According to r2SCAN meta-GGA, a phosphorus vacancy near the interface of Al$_{2}$O$_{3}$ with the In-terminated (001) surface of InP (2.0 Å into the InP from interface 1, the upper cation-terminated (001) face of InP against Al2O3) (remark: one site in one model; shallow levels aren't counted; includes a wider rearrangement of the stack) has a stable charge with the Fermi level at the VBM of InP of 1 e and a stable charge with the Fermi level at the CBM of InP of -1 e.